compound & system & functional & remark & equilibrium charge state over the entire bandgap of amorphous InGa$_3$Zn$_2$O$_8$ [e] \\
\hline
near-interfacial H_i defect in an a-Al$_2$O$_3$/a-InGa$_3$Zn$_2$O$_8$ stack & z = 1.9 Å into a-Al$_2$O$_3$ (z = 0 at interface 1), nearest bonded atoms 1 O at q = +1 and 1 Ga at q = -1 & DFT (r2SCAN) & one site in one model; shallow levels aren't counted & 1 \\
an O vacancy with added F near the interface of amorphous HfO2 on amorphous InGa3Zn2O8 & 1.0 Å into the amorphous HfO2 from interface 1 & hybrid DFT (HSE06) & one site in one model; shallow levels aren't counted; includes a wider rearrangement of the stack & 1 \\